Calculated properties

Task: estimate the rev-vdW-DF2 result for Rh(100) with adsorbed NH.
Answer: nearest-neighbour N_ads–Rh_surf distance 2.12 angstrom and d(N–H) in the adsorbate 1.03 angstrom